DFT results

r²SCAN+rVV10 gives the TiN/Al0.67Sc0.33N/TiN stack in short circuit ((0001)-oriented wurtzite film, Ti-terminated (111) electrodes) (8 cation planes thick, ordered alloy with zigzag chains of the rarer cation, rock-salt TiN strained to fit the film, abrupt single-domain model, polarized from bottom to top, with one added N atom in the top electrode, one per 55 Å², neutral cell, planes counted from the interface that the polarization points away from) (remark: not checked against measurements; the electrode is strained by up to 5.6%) an out-of-plane polar cation–anion displacement in cation layer 1 of 0.63 angstrom, an out-of-plane polar cation–anion displacement in cation layer 2 of 0.53 angstrom, an out-of-plane polar cation–anion displacement in cation layer 3 of 0.53 angstrom, an out-of-plane polar cation–anion displacement in cation layer 4 of 0.54 angstrom, an out-of-plane polar cation–anion displacement in cation layer 5 of 0.54 angstrom and an out-of-plane polar cation–anion displacement in cation layer 6 of 0.54 angstrom.